SiH3SiH2 adsorbed on Si-terminated CoSi2(111) with 2.7 Cp groups per nm² adsorbed beforehand, 1.49 nm² cell
functional: r2SCAN+rVV10//rev-vdW-DF2
remark: the same calculation in rev-vdW-DF2 missed its lab check on clean surfaces; the layer rearranges into a higher form than its reference, and a lower one may exist; the search may have missed a lower arrangement of the layer
formation energy (against SiH4(g) and H2(g)): -0.27 eV

SiH3 adsorbed on Ru/Si-terminated CsCl-type RuSi(110) precovered with 6.2 CO per nm², 0.97 nm² cell
functional: RPBE//rev-vdW-DF2
remark: the same calculation in rev-vdW-DF2 missed its lab check on clean surfaces
formation energy (against SiH4(g) and H2(g)): -0.23 eV
change in adsorption energy from the clean surface (positive if weaker): 0.59 eV

CH3CH(CH3)NC(CH3)N* on Al/Ni-terminated NiAl(110) precovered with 12.8 Al*/nm², 0.94 nm² cell
functional: optB88-vdW//rev-vdW-DF2
remark: the same calculation in rev-vdW-DF2 missed its lab check on clean surfaces; the surface itself rearranges
formation energy (against CH4(g), NH3(g) and H2(g)): 2.35 eV
change in adsorption energy from the clean surface (positive if weaker): -0.90 eV

Al(acac) on platinum (111), acac: acetylacetonate
functional: optB88-vdW//rev-vdW-DF2
remark: the same calculation in rev-vdW-DF2 missed its lab check
formation energy (against Al(s), CH4(g), H2O(g) and H2(g)): 0.74 eV